First-principles data

At the r²SCAN level, Nb2NiB2 (Cmmm) shows a ħω_p of 3.36 eV, a root mean square (RMS) electron velocity on the Fermi surface of 3.22 ×10⁵ m/s, a λ × ρ_0 of 16.3 ×10⁻¹⁶ Ω m², a minimum plasma frequency of 3.15 eV, a maximum plasma frequency of 3.51 eV and a ρ_0λ along the best axis of 16.1 ×10⁻¹⁶ Ω m².
According to r²SCAN+rVV10, Pd2SbTe2 (P6_3/mmc) has a ħω_p of 4.62 eV, a root mean square (RMS) electron velocity on the Fermi surface of 6.70 ×10⁵ m/s, a λ × ρ_0 of 16.1 ×10⁻¹⁶ Ω m², a minimum plasma frequency of 4.56 eV, a maximum plasma frequency of 4.74 eV and a ρ_0λ along the best axis of 15.4 ×10⁻¹⁶ Ω m².